Computed values

According to HSE, C on O's site in monoclinic HfO2 (space group P21/c) (charge -1, spin 1/2, on the O site with 4 Hf at a mean 2.20 Å, about C1 symmetry, nucleus: Hf with 6 O at 2.04 to 2.27 Å and 1 C at 2.27 Å, 2.27 Å from the atom with the most spin) (remark: this charge is never the stable one; the isotropic part lacks core polarization) has a smallest-magnitude principal value of the ¹⁷⁷Hf hyperfine tensor of 118 MHz, a ¹⁷⁷Hf HFC principal value Aii (second largest in magnitude) of 120 MHz and a largest-magnitude principal value of the ¹⁷⁷Hf hyperfine tensor of 174 MHz.